Simulation summary

crystal & system & theory & remark & ¹¹⁵In NQCC (C_Q) [MHz] \\
\hline
InGaZnO$_{4}$ in a low-density amorphous state at 4.75 g/cm³ & In atom (bonded to 6 O at 2.08 to 2.54 Å), melt-quench model no. 4, without defects & HSE06 on r2SCAN geometries & such values missed their lab check, which had only other elements; a learned potential made the glass & -164 \\